Simulation summary

Calculations on NiPd₂Sn₄ (Cm, #8) (-4.5% biaxial strain in the (010) plane) with r²SCAN yield a density of electronic states g(E) within roughly 0.2 eV on either side of the Fermi level of 0.369 states/eV per atom, a ΔE vs. the undeformed cell of 42.85 meV per atom and a direction-averaged in-plane stress σ_ip (positive for tension) of -8.586 GPa.
With HSE12, we obtain for BaAsF (Cmcm) (remark: doubtful: the k-mesh, or the interpolation on it, may be too coarse) a density of electronic states g(E) within roughly 0.2 eV on either side of the Fermi level of 0.180 states/eV per atom.
Calculations on Fe2PbSi (P4/mmm) with MS-B86bl yield a density of electronic states g(E) within roughly 0.2 eV on either side of the Fermi level of 0.583 states/eV per atom, a ⟨v_F⟩ of 4.296 10⁵ m/s, a spin polarization around the Fermi energy of -42.29 % and a largest local spin magnetic moment μ_spin of 2.037 μ_B.
Calculations on Ba₃ScO (Pm3̄m, #221) with GGA-PBEsol yield a density of electronic states g(E) within roughly 0.2 eV on either side of the Fermi level of 1.703 states/eV per atom, a Hill shear modulus of 15.64 GPa, a polycrystalline Young's modulus (Hill) of 39.85 GPa, an elastic modulus C11 of 42.69 GPa, an elastic modulus C12 of 22.72 GPa and an elastic modulus C44 of 21.13 GPa.
Calculations on double perovskite Cs₂NaSmCl₆ (at 6 GPa) with GGA-PBEsol yield a density of electronic states g(E) within roughly 0.2 eV on either side of the Fermi level of 1.068 states/eV per atom, a spin polarization around the Fermi energy of 100 % and a largest local spin magnetic moment μ_spin of 5.021 μ_B.
With rVV10, we obtain for HfWSe₄ (P2/m, #10) a density of electronic states g(E) within roughly 0.2 eV on either side of the Fermi level of 0.567 states/eV per atom, a Hill shear modulus of 26.34 GPa, a polycrystalline Young's modulus (Hill) of 64.99 GPa and a Poisson's ratio (Voigt–Reuss–Hill average) of 0.233.
Calculations on Ba₂AsVN₄ (P4mm, #99) with SCAN yield a density of electronic states g(E) within roughly 0.2 eV on either side of the Fermi level of 0.174 states/eV per atom.
Calculations on V₇Ru (I4/mmm, #139) with r²SCAN yield a density of electronic states g(E) within roughly 0.2 eV on either side of the Fermi level of 1.080 states/eV per atom.
With GGA-PBEsol, we obtain for Ti₄CrNi₃ (P4/mmm, #123) a density of electronic states g(E) within roughly 0.2 eV on either side of the Fermi level of 1.219 states/eV per atom.
Calculations on La₄PTe₂O (P2/m, #10) with LDA yield a density of electronic states g(E) within roughly 0.2 eV on either side of the Fermi level of 0.472 states/eV per atom.
Calculations on Hf₃S₅Te (P3m1, #156) (+1.5% shear strain between [11-20] and [0001]) with HSE06+D3(BJ) yield a density of electronic states g(E) within roughly 0.2 eV on either side of the Fermi level of 0.147 states/eV per atom.
With GGA-PBEsol, we obtain for Fe₃SnCd₂ (P4/mmm, #123) (on the lattice of Fe3GaCd2) a density of electronic states g(E) within roughly 0.2 eV on either side of the Fermi level of 0.986 states/eV per atom, a spin polarization around the Fermi energy of -59.79 %, a largest local spin magnetic moment μ_spin of 2.461 μ_B and an orbital magnetic moment μ_L of the most magnetic species of 0.073 μ_B.
Calculations on Ag₃BiSe₄ (I4̄2m, #121) (-2.4% biaxial strain in the (001) plane) with vdW-DF-cx yield a density of electronic states g(E) within roughly 0.2 eV on either side of the Fermi level of 0.660 states/eV per atom, a ΔE vs. the undeformed cell of 2.327 meV per atom and a direction-averaged in-plane stress σ_ip (positive for tension) of -0.374 GPa.
Calculations on Y₂NiZn (P2₁/m, #11) (+1.6% uniaxial strain along [001], other dimensions held) with GGA-PBEsol yield a density of electronic states g(E) within roughly 0.2 eV on either side of the Fermi level of 0.867 states/eV per atom, a ΔE vs. the undeformed cell of 1.020 meV per atom and a σ (uniaxial, tension positive) of 1.127 GPa.
With HSE, we obtain for HfMnIr₂Co₂Ga₂ (P4̄m2, #115) a density of electronic states g(E) within roughly 0.2 eV on either side of the Fermi level of 0.211 states/eV per atom, a spin polarization around the Fermi energy of 9.35 % and a largest local spin magnetic moment μ_spin of 3.704 μ_B.
Calculations on ZrCu2Pb (P63/mmc) with HSE yield a density of electronic states g(E) within roughly 0.2 eV on either side of the Fermi level of 0.135 states/eV per atom.